According to r2SCAN+rVV10 on rev-vdW-DF2 geometries, an ordered monolayer of the alkene C8H3F5 (Si-H* + R-CH=CH2 → Si-CH2CH2R*, R = pentafluorophenyl) on hydrogen-terminated silicon (111) surface with a single hydrogen atom on every outermost silicon atom (remark: not checked against measurements; a small difference, which magnifies errors) has a differential reaction energy per molecule from 2.61 to 3.13 molecules/nm² (negative = favorable) of -2.4 eV and a differential reaction energy per molecule from 3.13 to 3.91 molecules/nm² (negative = favorable) of -2.5 eV.
According to optB88-vdW on rev-vdW-DF2 geometries, an ordered monolayer of the carboxylic acid C12H24O3 (R-COOH → RCOO* + H*, R = 11-hydroxyundecyl, H* on a surface anion) on clean rutile TiO2(110) (remark: not checked against measurements; sensitive to the slab's thickness; a small difference, which magnifies errors) has a differential reaction energy per molecule from 2.61 to 3.49 molecules/nm² (negative = favorable) of -3.0 eV.
According to rev-vdW-DF2, an ordered monolayer of the thiol C11H24S (R-SH → RS* + H*, R = undecyl, H* on a surface anion) on clean rutile SnO2(110) (remark: not checked against measurements; sensitive to the slab's thickness; a small difference, which magnifies errors) has a differential reaction energy per molecule from 2.33 to 3.11 molecules/nm² (negative = favorable) of -2.2 eV and a differential reaction energy per molecule from 3.11 to 4.66 molecules/nm² (negative = favorable) of -0.9 eV.
At the BEEF-vdW on rev-vdW-DF2 geometries level, an ordered monolayer of the phosphonic acid C11H25O4P (R-PO(OH)2 → RPO3H* + H*, R = 11-hydroxyundecyl, H* on a surface anion) on bare (-111)-oriented monoclinic ZrO2 surface (remark: not checked against measurements; a small difference, which magnifies errors; at one density or more, a proton has passed between the heads, so the equation gives their average form; at one density or more, protons moved, so the layer isn't quite the equation's product) shows a differential reaction energy per molecule from 2.25 to 4.51 molecules/nm² (negative = favorable) of -1.7 eV.
According to rev-vdW-DF2, an ordered monolayer of the phosphonic acid C6H7O3P (R-PO(OH)2 → RPO3H* + ½ H2, R = phenyl) on clean Ni(111) (remark: not checked against measurements; a small difference, which magnifies errors) has a differential reaction energy per molecule from 3.21 to 3.85 molecules/nm² (negative = favorable) of -2.5 eV and a differential reaction energy per molecule from 3.85 to 4.81 molecules/nm² (negative = favorable) of -1.0 eV.
According to BEEF-vdW on rev-vdW-DF2 geometries, an ordered monolayer of the thiol C6H5F9S (R-SH → RS* + ½ H2, R = 1H,1H,2H,2H-perfluorohexyl) on bare Ru(0001) (remark: not checked against measurements; a small difference, which magnifies errors) has a differential reaction energy per molecule from 2.27 to 2.65 molecules/nm² (negative = favorable) of -2.9 eV and a differential reaction energy per molecule from 2.65 to 3.17 molecules/nm² (negative = favorable) of -2.1 eV.
At the BEEF-vdW on rev-vdW-DF2 geometries level, an ordered monolayer of the sulfonic acid C10H5F17O3S (R-SO3H → RSO3* + ½ H2, R = 1H,1H,2H,2H-perfluorodecyl) on bare Au(111) (remark: not checked against measurements; without the herringbone reconstruction; a small difference, which magnifies errors) shows a differential reaction energy per molecule from 2.29 to 2.75 molecules/nm² (negative = favorable) of -1.6 eV and a differential reaction energy per molecule from 2.75 to 3.43 molecules/nm² (negative = favorable) of -1.2 eV.
According to rev-vdW-DF2, an ordered monolayer of the carboxylic acid C5H10O2 (R-COOH → RCOO* + H*, R = butyl, H* on a surface anion) on clean hexagonal La2O3(0001) (remark: not checked against measurements; a small difference, which magnifies errors; at one density or more, includes a rearrangement of the surface) has a differential reaction energy per molecule from 2.99 to 3.74 molecules/nm² (negative = favorable) of -2.5 eV and a differential reaction energy per molecule from 3.74 to 4.99 molecules/nm² (negative = favorable) of -1.7 eV.
According to rev-vdW-DF2, an ordered monolayer of the sulfonic acid C18H38O3S (R-SO3H → RSO3* + H*, R = octadecyl, H* on a surface anion) on adsorbate-free AlN(10-10) (remark: not checked against measurements; a small difference, which magnifies errors) has a differential reaction energy per molecule from 2.59 to 3.24 molecules/nm² (negative = favorable) of -6.6 eV and a differential reaction energy per molecule from 3.24 to 4.32 molecules/nm² (negative = favorable) of -4.1 eV.
According to optB88-vdW on rev-vdW-DF2 geometries, an ordered monolayer of the thiol C18H38S (R-SH → RS* + H*, R = octadecyl, H* on a surface anion) on alpha-phase Al2O3 with a clean exposed (1-102) plane (remark: not checked against measurements; a small difference, which magnifies errors) has a differential reaction energy per molecule from 2.74 to 4.11 molecules/nm² (negative = favorable) of -4.1 eV.
According to rev-vdW-DF2, an ordered monolayer of the sulfonic acid C12H26O3S (R-SO3H → RSO3* + ½ H2, R = dodecyl) on adsorbate-free RuAl(110) (remark: not checked against measurements; r2SCAN+rVV10's magnetism here may be an artefact; a small difference, which magnifies errors) has a differential reaction energy per molecule from 3.19 to 3.99 molecules/nm² (negative = favorable) of -2.4 eV.
According to rev-vdW-DF2, an ordered monolayer of the phosphonic acid C12H27O3P (R-PO(OH)2 → RPO3H* + ½ H2, R = dodecyl) on bare Ti(0001) (remark: not checked against measurements; r2SCAN+rVV10's magnetism here may be an artefact; a small difference, which magnifies errors; at one density or more, without spin, though the layer may be magnetic; at one density or more, a packing that reacted further is lower, so the layer may not last) has a differential reaction energy per molecule from 3.85 to 4.49 molecules/nm² (negative = favorable) of -5.3 eV.
According to optB88-vdW on rev-vdW-DF2 geometries, an ordered monolayer of the amine C12H27N (R-NH2 → RNH2*, R = dodecyl) on bare CoSi2(111), ending in a Si-Co-Si trilayer (remark: not checked against measurements; a small difference, which magnifies errors; at one density or more, not every molecule is bonded to the surface) has a differential reaction energy per molecule from 3.28 to 4.10 molecules/nm² (negative = favorable) of -1.8 eV and a differential reaction energy per molecule from 4.10 to 5.47 molecules/nm² (negative = favorable) of 0.6 eV.
According to rev-vdW-DF2, an ordered monolayer of the phosphonic acid C6H6F9O3P (R-PO(OH)2 → RPO3H* + ½ H2, R = 1H,1H,2H,2H-perfluorohexyl) on clean Ir(111) (remark: not checked against measurements; a thicker slab probably binds a little more strongly; a small difference, which magnifies errors) has a differential reaction energy per molecule from 2.24 to 2.62 molecules/nm² (negative = favorable) of -2.2 eV and a differential reaction energy per molecule from 2.62 to 3.14 molecules/nm² (negative = favorable) of -2.5 eV.
According to rev-vdW-DF2, an ordered monolayer of the thiol C18H38S (R-SH → RS* + ½ H2, R = octadecyl) on clean W(110) (remark: not checked against measurements; a small difference, which magnifies errors) has a differential reaction energy per molecule from 3.54 to 4.04 molecules/nm² (negative = favorable) of -3.7 eV and a differential reaction energy per molecule from 4.04 to 4.72 molecules/nm² (negative = favorable) of -4.0 eV.
According to BEEF-vdW on rev-vdW-DF2 geometries, an ordered monolayer of the alkyne C14H26 (R-C≡CH → RCC* + ½ H2, R = dodecyl) on clean Pt(111) (remark: not checked against measurements; a small difference, which magnifies errors) has a differential reaction energy per molecule from 3.75 to 4.28 molecules/nm² (negative = favorable) of -0.4 eV and a differential reaction energy per molecule from 4.28 to 5.00 molecules/nm² (negative = favorable) of 0.0 eV.
According to rev-vdW-DF2, an ordered monolayer of the carboxylic acid C13H10O2 (R-COOH → RCOO* + ½ H2, R = biphenyl-4-yl) on bare Mo(110) (remark: not checked against measurements; a small difference, which magnifies errors; at one density or more, a carboxylate has bent over, and binds through its carbon too) has a differential reaction energy per molecule from 3.58 to 4.09 molecules/nm² (negative = favorable) of -2.2 eV.